Computed values

At the r2SCAN+U level, triclinic TlNpSn2Cl8 (P-1, #2) shows an opposite-spin valence band edge below the VBM of 0.91 eV and a fully spin-polarised energy range at the bottom of the conduction band of 0.16 eV.
At the r2SCAN level, Sr7CaIr2O12 (R32) shows an opposite-spin valence band edge below the VBM of 0.18 eV and a fully spin-polarised energy range at the bottom of the conduction band of 2.68 eV.
According to r2SCAN+U, rhombohedral MnIn2TiO6 (R3, #146) has an opposite-spin valence band edge below the VBM of 1.67 eV and a fully spin-polarised energy range at the bottom of the conduction band of 0.14 eV.
According to r2SCAN+U+rVV10, monoclinic CsYCoBr6 (C2, #5) has an opposite-spin valence band edge below the VBM of 0.12 eV and a fully spin-polarised energy range at the bottom of the conduction band of 1.35 eV.
According to r2SCAN+rVV10, orthorhombic K4VP2S9 (Pna21, #33) has an opposite-spin valence band edge below the VBM of 0.00 eV and a fully spin-polarised energy range at the bottom of the conduction band of 0.40 eV.
According to r2SCAN+U, orthorhombic Ba2Pu2O7 (Imma, #74) has an opposite-spin valence band edge below the VBM of 0.86 eV and a fully spin-polarised energy range at the bottom of the conduction band of 0.58 eV.
According to r2SCAN, orthorhombic perovskite EuRhO3 has an opposite-spin valence band edge below the VBM of 0.13 eV and a fully spin-polarised energy range at the bottom of the conduction band of 0.91 eV.
At the r2SCAN+rVV10 level, C20H14CuN10O14S4 (P-1) shows an opposite-spin valence band edge below the VBM of 0.01 eV and a fully spin-polarised energy range at the bottom of the conduction band of 0.16 eV.
At the r2SCAN+rVV10 level, monoclinic C14H10Au2CuN6 (P21/c, #14) shows an opposite-spin valence band edge below the VBM of 0.01 eV and a fully spin-polarised energy range at the bottom of the conduction band of 1.32 eV.
According to r2SCAN+U, Fe-langasite Sr3Fe3SbSi2O14 has an opposite-spin valence band edge below the VBM of 0.19 eV and a fully spin-polarised energy range at the bottom of the conduction band of 0.16 eV.
According to r2SCAN+U, monoclinic LiCaTiF6 (Cc, #9) has an opposite-spin valence band edge below the VBM of 4.53 eV and a fully spin-polarised energy range at the bottom of the conduction band of 0.65 eV.
At the r2SCAN+rVV10 level, triclinic C18H26CuN4O8S2 (P-1, #2) shows an opposite-spin valence band edge below the VBM of 0.24 eV and a fully spin-polarised energy range at the bottom of the conduction band of 2.07 eV.
According to r2SCAN, rhombohedral NaNb4(PO4)6 (R-3, #148) has an opposite-spin valence band edge below the VBM of 3.58 eV and a fully spin-polarised energy range at the bottom of the conduction band of 0.43 eV.
At the r2SCAN+rVV10 level, monoclinic C4H10Cl2FeN2 (C2/c, #15) shows an opposite-spin valence band edge below the VBM of 1.23 eV and a fully spin-polarised energy range at the bottom of the conduction band of 1.94 eV.
At the r2SCAN+U level, trigonal YMnCrO6 (P-31c, #163) shows an opposite-spin valence band edge below the VBM of 0.87 eV and a fully spin-polarised energy range at the bottom of the conduction band of 1.28 eV.
At the r2SCAN+rVV10 level, Na2CeScSe4 (P2/m) shows an opposite-spin valence band edge below the VBM of 1.50 eV and a fully spin-polarised energy range at the bottom of the conduction band of 0.06 eV.
At the r2SCAN+U level, triclinic Bi17W3O34 (P1, #1) shows an opposite-spin valence band edge below the VBM of 1.50 eV and a fully spin-polarised energy range at the bottom of the conduction band of 0.44 eV.
At the r2SCAN+rVV10 level, trigonal CsLiOsCl6 (P312, #149) shows an opposite-spin valence band edge below the VBM of 0.51 eV and a fully spin-polarised energy range at the bottom of the conduction band of 1.93 eV.
At the r2SCAN level, trigonal Rb6Hg3F14 (P3, #143) shows an opposite-spin valence band edge below the VBM of 0.01 eV and a fully spin-polarised energy range at the bottom of the conduction band of 3.08 eV.
According to r2SCAN+rVV10, monoclinic C12H20MnN6O8S2 (C2/m, #12) has an opposite-spin valence band edge below the VBM of 1.27 eV and a fully spin-polarised energy range at the bottom of the conduction band of 0.01 eV.
According to r2SCAN+U, K5PuO5 (C2/c) has an opposite-spin valence band edge below the VBM of 0.92 eV and a fully spin-polarised energy range at the bottom of the conduction band of 0.38 eV.
At the r2SCAN+U level, monoclinic Zn2VO4 (C2/m, #12) shows an opposite-spin valence band edge below the VBM of 0.79 eV and a fully spin-polarised energy range at the bottom of the conduction band of 0.80 eV.
At the r2SCAN+U level, NiU2O6 (P321) shows an opposite-spin valence band edge below the VBM of 0.10 eV and a fully spin-polarised energy range at the bottom of the conduction band of 0.01 eV.
At the r2SCAN level, AgCm3SnS7 (P63) shows an opposite-spin valence band edge below the VBM of 0.10 eV and a fully spin-polarised energy range at the bottom of the conduction band of 0.04 eV.